With optB88-vdW//rev-vdW-DF2, we obtain for cleavage of hydrogen from surface-bound CH3, with CH2 and H both staying adsorbed, on NbSi2(10-12) terminated by silicon (remark: the same calculation in rev-vdW-DF2 missed its lab check; the barrier may be too low, as DFT didn't follow the whole path) a barrier height from the adsorbed reactant to the transition state of 0.94 eV. With DFT (PBEsol), we obtain for the Σ53 (720)[001] symmetric tilt grain boundary in diamond-cubic Si (remark: from thin grains and few k-points, so it can be tenths of an eV off) a highest occupied level relative to the bulk VBM of -0.17 eV and a lowest unoccupied level relative to the bulk conduction band minimum of 0.00 eV.